* Sn<sub>3</sub>Ag<sub>3</sub>Sc<sub>2</sub> in Pmmm: r²SCAN per-atom electron population of the occupied Sc(3d) states 2.0, centre of gravity of the occupied Sc 3d states with respect to the Fermi energy -1.77 eV, per-atom electron population of the occupied Ag(4d) states 9.8, centre of gravity of the occupied Ag 4d states with respect to the Fermi energy -4.97 eV, per-atom electron population of the occupied Sn(5s) states 1.5, centre of gravity of the occupied Sn 5s states with respect to the Fermi energy -7.47 eV
* Al<sub>4</sub>Rh<sub>2</sub>Co in P4/mmm: r²SCAN per-atom electron population of the occupied Co(3d) states 8.0, centre of gravity of the occupied Co 3d states with respect to the Fermi energy -2.08 eV, per-atom electron population of the occupied Rh(4d) states 8.6, centre of gravity of the occupied Rh 4d states with respect to the Fermi energy -3.31 eV, per-atom electron population of the occupied Al(3p) states 2.1, centre of gravity of the occupied Al 3p states with respect to the Fermi energy -4.07 eV